Calculated properties

Task: estimate the PET-OMat-S (machine-learned potential) result for CsBaSb4 (space group Pm) (biaxially strained by -0.5% in the (100) plane).
Answer: average volume per atom 41 Å³/atom